ScYN2 (Cm) / PET-OMat-S (machine-learned potential) / bulk modulus B_0: 168 GPa
ScAlO3 (R32) / MACE-MPA-0+D3(BJ) (machine-learned potential) / bulk modulus B_0: 198 GPa [experimental value: ScAlO3 (orthorhombic perovskite, Pnma): bulk modulus 218 GPa (298 K)]